CuAlSnTe4 (I-4)
functional: r2SCAN+SOC
volume: 32 Å³/atom

NbW2B6 (R-3m)
functional: r2SCAN
density of states within about 0.4 eV of the Fermi level: 0.331 states/eV per atom